Simulation summary

Crystal	Case	Method	Remark	Result
gaseous ScI2	name: scandium diiodide	r²SCAN-D4//ωB97X-D3(BJ)	not checked against measurements	vertical IE 7.06 eV; adiabatic ionization energy 6.70 eV; adiabatic electron affinity E_ea 1.75 eV
gaseous In(allyl)Me	name: (allyl)(methyl)indium	B2GP-PLYP-D3(BJ)//ωB97X-D3(BJ)	not checked against measurements	vertical IE 6.64 eV; adiabatic ionization energy 5.86 eV; EA (vertical) 1.12 eV
gaseous VO2	name: vanadium dioxide	B2GP-PLYP-D3(BJ)//ωB97X-D3(BJ)	not checked against measurements; the double hybrid and the other functionals disagree	vertical IE 7.85 eV
gaseous Cu(hfac)(vtms)	name: (hexafluoroacetylacetonato)(vinyltrimethylsilane)copper	ωB97M-V//ωB97X-D3(BJ)	not checked against measurements; the double hybrid and the other functionals disagree	vertical IE 8.94 eV; adiabatic ionization energy 8.25 eV